Computed values

compound; space group; system; functional; remark; result
a free-standing (101) film of 6 cation layers cut from tetragonal (P42/nmc) Hf0.5Zr0.5O2; -; indexed on a 3.6 × 3.6 × 5.2 Å cell, Hf and Zr in alternate planes, bare, doped with 1 N for O and 1 F for O per 45 Å² cell, dopants in the outermost cation layer; r2SCAN on r2SCAN+rVV10 geometries; "the same calculation in r2SCAN+rVV10 missed its lab check; the doped film is only metastable; the doped film is only metastable with the dopants in the middle"; E_seg relative to the film center (negative favors segregation) -0.851 eV per N
bixbyite In2O3; Ia-3; Os on In's site, charge +3, spin 1, on the In site with 6 O at a mean 2.19 Å, about C2 symmetry, nucleus: O with 1 Os at 2.08 Å and 3 In at 2.16 to 2.30 Å, 2.08 Å from the atom with the most spin, mean of 2 alike; hybrid DFT (HSE06); -; "isotropic hyperfine parameter a for ¹⁷O 2.00 MHz; anisotropic ¹⁷O hyperfine coupling constant b (A∥ = a + 2b) -2.50 MHz; ¹⁷O NQCC -2.88 MHz; asymmetry of the EFG tensor 0.12; atomic spin population (Voronoi partitioning) 0.027 electrons; Ns↑ − Ns↓ in the atom's PAW sphere -0.001 electrons"
BP on MoSSe (S-Mo-Se from the bottom) in AbA Ac stacking; -; sites lettered from the bottom, anions in capitals, strained to a common lattice; r2SCAN+rVV10; not checked against measurements; "energy vs. the AbA Ba stacking 27.44 meV per unit cell; vdW gap d_vdW (atomic plane to atomic plane) 3.864 Å; Δφ (electrostatic potential in vacuum, above minus below) 834.5 mV"
non-crystalline In-Ga oxide of metal composition In:Ga = 1:2; -; "O atom (bonded to 1 In and 2 Ga; 3.12 Å from the defect) at an O vacancy (charge +2; the missing O was bonded to 1 In and 2 Ga; nearest metals Ga at 2.1 Å, Ga at 2.4 Å, Ga at 2.8 Å, In at 3.2 Å and Ga at 3.4 Å)"; DFT (r2SCAN); "such values missed their lab check; a learned potential made the glass; includes a lasting rearrangement of the glass"; "nuclear quadrupole coupling constant C_Q of ¹⁷O 6.13 MHz; asymmetry ηQ of the quadrupole coupling tensor 0.66"
vacuum-separated ZrO2 (101) slab containing 6 cation planes and constructed from the tetragonal structure (space group P42/nmc); -; indexed on a 3.6 × 3.6 × 5.2 Å cell, 1×2 cell, bare, doped with 1 Si for Zr per 91 Å² cell, dopants in the outermost cation layer; r2SCAN+rVV10; this method missed its lab check; E_seg(Si) relative to a mid-film site (negative means segregation is preferred) -0.255 eV per Si
fluorinated MgO(111), 13.1/nm² bridging F, 2.2/nm² adsorbed HF; -; 0.92 nm² cell; r2SCAN+rVV10; -; "vacuum-referenced VBM of the slab's upper half -8.70 eV; local LUMO energy in the slab's upper half (vacuum level as zero) -2.46 eV"
2H-aluminum nitride; -; Li replacing Al, charge -1, spin 1/2, about C3v symmetry, nucleus: Al with 4 N at 1.87 to 1.91 Å, 1.89 Å from the atom with the most spin, mean of 3 alike; r2SCAN on HSE06 geometries; -; "aluminum-27 nuclear quadrupole coupling eQV_zz/h 5.30 MHz; atomic spin population (Voronoi partitioning) -0.004 electrons"
SiO2 on Si(001) (model 2); -; "Si atom (bonded to 1 H at 1.50 Å, 2 O at 1.64 Å and 1 Si at 2.28 Å; bonded to the added H; 0.5 Å into the amorphous SiO2 from the interface) at interstitial H (charge 0; spin moment 1 μB; 0.1 Å into the Si from the interface) in a stack"; r2SCAN ΔSCF on HSE06 geometries; "atoms' shifts narrowly missed their lab check; one small model of the interface; the mean of any spin-split line; the frozen core made Si's shifts 12% too large in test molecules; includes this model's interface dipole"; binding-energy shift of the Si 2p photoemission line from its mean position in the defect-free Si interior 1.91 eV
Bi-doped In2O3 (Ia-3, 4.8×10²⁰ cm⁻³, 1.56% of In sites substituted); -; periodic array of neutral dopants, site beside 6 O, at the undoped r2SCAN lattice, site symmetry -3, no spin-orbit coupling; DFT (r2SCAN); "not checked against measurements; another form is close in energy, and other methods may prefer it; the conduction band edge is ill-defined"; "energy shift on doping of the lowest component of the split conduction band minimum -0.823 eV; spectral weight carried by the lowest level arising from the conduction-band-edge splitting 29 %; doping-induced shift of the second-lowest level of the split conduction band edge 0.271 eV; CB-edge spectral weight in the 2nd-lowest split level 70 %"
single-layer SnS-type SiGeS2 with upper Si/S and lower Ge/S atoms; -; in a form with the cell's two metals shifted opposite ways, on the polar form's lattice; r2SCAN+rVV10; "not checked against measurements; the gap closes away from the polar form, so it's sensitive to the k-mesh"; total energy with respect to the polar structure 321.44 meV per 4-atom cell
wurtzite ZnO; P63mc; Cu on Zn's site next to Mg on Zn's site, charge 0, spin 1/2, about C1 symmetry, nucleus: Mg with 4 O at 1.95 to 1.97 Å, part of the defect, 3.24 Å from the atom with the most spin; PBEsol on HSE06 geometries; -; "e²qQ/h for ²⁵Mg 1.04 MHz; atomic spin population (Voronoi partitioning) -0.001 electrons"
c-boron nitride; -; complex formed by a N vacancy and Si replacing B, in its lowest form at each charge; DFT (r2SCAN); not checked against measurements; "(2+/+) level relative to the valence band maximum 1.96 eV; rate of change with pressure of ET − EV for the (+2/+1) level -8 meV/GPa; pressure coefficient of the (+2/+1) transition level relative to the conduction band, as depth below the CBM 12 meV/GPa"
bare TiN(100); -; "C atom (bonded to 2 H, N and C; C-N 1.48 Å, C-C 1.52 Å; one of 3 alike) of intact adsorbed Hf(NEtMe)4, coverage 0.56 per nm²"; r2SCAN ΔSCF on r2SCAN+rVV10 geometries; not checked against measurements; initial-state part of the C 1s shift (relative to C bonded to 2 H, N and C in gaseous Hf(NEtMe)4, after adding the adsorbate-free surface's work function) 0.64 eV
Ga at the fcc Cu Σ9 (221)[1-10] symmetric tilt GB; -; one solute atom per 0.77 nm²; RPBE; only its sign in r2SCAN was checked against measurements; Δ(2γ_int) per solute atom in the Rice-Wang model, solute at its most stable site on either fracture surface (negative = embrittling) -0.27 eV
first transition state in the aqueous cleavage of the In-O bond of In(OH)2(H2O)-OIn(OH)2(H2O) (a cluster model of In2O3) by NH2OH (by its O); -; "3 further explicit waters, etchant at 1 mol/L, a path on which the metal first binds the new group; at this point: In-N forms"; B3LYP-D4/C-PCM; -; "d(In–O) for the bond to the leaving group 2.157 Å; magnitude of the imaginary frequency ν‡ 79 cm-1; In···N distance for the bond being formed 3.116 Å; angle between the forming bond and the leaving-group bond 68 degrees"
amorphous HfO2 with 6.7 OH per nm², then modified (added HCl: 0.8 per nm²); -; recoil ejection of HfCl from the surface, kick along the outward normal to the group HfCl as a whole, which has 6 Hf-O bonds to the surface and whose Hf lies 3.26 Å below the highest atom, 1.19 nm² cell at 0 K; r2SCAN+rVV10 on r2SCAN geometries; "not checked against measurements; a learned potential made the glass"; neutral HfCl removal energy at frozen geometry 21.50 eV